V5Al3 in C2/m, niobium on the vanadium site (Nb_V) (next to 4 Al and 8 V), 1 in 20
functional: HSE06
substitutional energy: 0.20 eV

MgTiF6 (magnesium fluorotitanate) in R-3, zirconium on the titanium site (ZrTi), 1 in 4
functional: optPBE-vdW
theoretical largest energy gap near the Fermi level: 4.657 eV
theoretical electronic gap between occupied and empty levels: 4.657 eV

Ca2AgGa3Ge4 in P-4m2
functional: PBEsol
electronic DOS in a window of about ±0.4 eV centered on the Fermi energy: 0.337 states/eV per atom

Mn4AlSnC2 in P-6m2, (11-20) surface, 4.4 Å film
functional: HSE06
remark: not the ground state; doubtful
work function: 3.96 eV

CaBiO3 in P21/c, (010)-oriented surface, 6.0 Å film
functional: r²SCAN+D3(BJ)
theoretical VBM–CBM gap: 1.46 eV

Ta2NbRu in Fm-3m, (110)-oriented surface, 11.3 Å film
functional: r²SCAN-L
work function: 4.40 eV

Y8Ge3TeSe4 in R-3m, sulfur on the selenium site (SSe) (site 1 of 2), 1 in 8
functional: LDA
electronic DOS in a window of about ±0.4 eV centered on the Fermi energy: 0.269 states/eV per atom

MgNiP in P4/nmm, (100)-oriented surface, 11.3 Å film
functional: r2SCAN
electronic DOS in a window of about ±0.2 eV centered on the Fermi energy: 0.576 states/eV per atom

BaSr4Ca in P4/mmm
functional: r2SCAN
formation energy from the elements: 0.01 eV/atom

CoCu7Pd in Imm2
functional: PBEsol
electronic DOS in a window of about ±0.4 eV centered on the Fermi energy: 0.707 states/eV per atom
spin polarisation near the Fermi level: -52.42 %
largest single-site spin moment (m_max): 1.342 Bohr magnetons
enthalpy of mixing ΔH_mix from the I4/mmm end members CoPd8 and CoCu8: -21.71 meV atom⁻¹

Pd13Te3 in Fd-3m, phosphorus on the tellurium site (PTe) (site 1 of 2), 1 in 6
functional: r2SCAN
cell parameter a: 12.73 Å
average distance from the dopant site to its 8 nearest neighbors: 2.500 Å
ΔV/V (per-atom volumes): -1.387 %

CoNiAl3 in Imm2
functional: MACE-MPA-0 (machine-learned potential)
formation energy from the elements: -0.31 eV/atom

La5FeAg2, (010) film, about 12 Å thick (on the ordered crystal's own axes), with Y for the outermost La
functional: HSE06
theoretical VBM–CBM gap: 0.00 eV

SnGe2SiSe8 in P-4, As substituting for Se (next to 1 Ge and 1 Si), 1 in 16
functional: WC
net spin magnetisation per cell: 1 Bohr magnetons
largest single-site spin moment (m_max): 0.267 Bohr magnetons

BaY4In5 in P4/mmm, (110) surface, 8.0 Å film
functional: SOGGA
work function: 3.48 eV

davemaoite (monocalcium silicate) in Pm-3m, cerium on the calcium site (CeCa), 1 in 8
functional: PBEsol
remark: doubtful
net spin magnetisation per cell: 1.458 Bohr magnetons
largest single-site spin moment (m_max): 1.187 Bohr magnetons

WNiP in P-62m
functional: HSE06
cell volume per atom: 12.1 A^3/atom

MoSSe in Pmma, isolated sheet, 1 layer
functional: r²SCAN+rVV10
theoretical minimum direct band gap: 1.743 eV

Ag4Al3 in I4mm
functional: HSE06
electronic DOS in a window of about ±0.4 eV centered on the Fermi energy: 0.287 states/eV per atom

In4Se3S, sheet
functional: HISS+SOC
theoretical VBM–CBM gap: 2.70 eV

Nb2Au in P4/nmm, (100) surface, 10.1 Å film
functional: LDA
remark: doubtful: it includes the strain energy of another functional's geometry
surface energy γ: 2.67 J m⁻²

Pd5HgAs in P4/mmm, neutral Hg-on-Pd antisite (11-fold site), 28-atom cell
functional: r2SCAN
electronic DOS in a window of about ±0.4 eV centered on the Fermi energy: 0.289 states/eV per atom

PdAl2 in Fm-3m
functional: r2SCAN
cell parameter a: 5.903 Å

In4Al2P5Sb in P1, Sn substituting for P (site 4 of 5), 1 in 10
functional: r2SCAN
remark: doubtful: the moment doesn't fit the electron count, so bands are partly filled on this k-mesh
net spin magnetisation per cell: 0.556 Bohr magnetons
largest single-site spin moment (m_max): 0.104 Bohr magnetons